Formula, Symmetry, System, Theory, Result
cubic intermetallic ZrBi, P2₁3, -, r2SCAN, lattice constant a 5.812 Å; density 10.16 g/cc; mean NN distance 3.015 Å; shortest interatomic distance d_min 3.015 Å
tetragonal intermetallic Ba₄AuGa, P4/mmm, "Ba-site Y (next to 5 Ba and 4 Ga), 1 in 16", r2SCAN, lattice constant a 4.043 Å; lattice constant c 15.38 Å; mean dopant-site bond length (CN = 9) 3.557 Å; ΔV/V (per-atom volumes) -3.585 %